Calculated properties

Al3PSb2 (space group Imm2), +4.5% biaxial strain in the (001) plane by PET-OMat-S (machine-learned potential) => atomic volume 27.8 Å³/atom